formula; functional; result
BaSnO3–Pb0.5Sr0.5SnO3 heterointerface, coherently strained to (001)-oriented PrScO3; a dielectric-dependent hybrid with spin–orbit coupling; "ΔEv (BaSnO3 relative to Pb0.5Sr0.5SnO3) -1.092 eV; calculated band gap Eg of BaSnO3 3.555 eV; calculated band gap Eg of Pb0.5Sr0.5SnO3 3.325 eV"
NaTaO3–KNbO3 heterointerface, coherently strained to (001)-oriented NaTaO3; a dielectric-dependent hybrid with spin–orbit coupling; "ΔEv (NaTaO3 relative to KNbO3) -0.300 eV; calculated band gap Eg of NaTaO3 4.481 eV; calculated band gap Eg of KNbO3 2.997 eV"